DFT results

formula  space group  theory  result
TiPd4Pt3  Immm  r²SCAN  reflectivity (450 nm) 67 %; reflectivity (550 nm) 68 %; reflectivity (633 nm) 71 %; reflectivity (650 nm) 71 %
Sr3GaP3  Cmce  r²SCAN+rVV10  second-order elastic constant C44 31.9 GPa; second-order elastic constant C55 24.9 GPa; second-order elastic constant C66 26.6 GPa